Boltzmann equation in PET-MAD, on a structure that the potential relaxed and DFT didn't gives zircon-type NbBO4 (temperature: 300) a share of the lattice thermal conductivity that is tunnelling between modes at 300 K by the Boltzmann equation in a learned potential of 1.77 %, a share of the heat-carrying phonons' scattering that is by four-phonon collisions at 300 K by the Boltzmann equation in a learned potential of 4.3 %, a free path beyond which half of the heat is carried at 300 K by the Boltzmann equation in a learned potential of 91.5 nm, a lattice thermal conductivity along a at 300 K by the Boltzmann equation in a learned potential of 30.11 W/(m K), a lattice thermal conductivity along b at 300 K by the Boltzmann equation in a learned potential of 30.11 W/(m K) and a lattice thermal conductivity along c at 300 K by the Boltzmann equation in a learned potential of 43.05 W/(m K).